Computed values

When Ca2IrH6 (Fm-3m) is calculated with DFT (r2SCAN), the frequency of the highest optical mode at q = 0 neglecting LO–TO splitting is 1838 cm-1, the lowest optic-mode frequency ω_opt,min is 163 cm-1 and the in-phase vibration frequency of H and its periodic replicas is 1153 cm-1.